Simulation summary

We ran GAM on Mg substituting for Sc (site 1 of 2) in Sc8CuC4 [P-1] (1 in 16) and found that its substitutional energy is 0.77 eV.
We ran r2SCAN on Zr at the Nb position in tetragonal Mg4NbRh5 [P4/mmm, no. 123] (substitution level 1/4) and found that its substitutional energy is -1.00 eV.
We ran r2SCAN on Fe at the Cu position in stannite Cu2HgSnTe4 (substitution level 1/8) and found that its substitutional energy is 0.63 eV.
We ran r2SCAN on Pa substituting for U in Ba3UAgS6 [R-3c] (1 in 4) and found that its substitutional energy is -0.68 eV.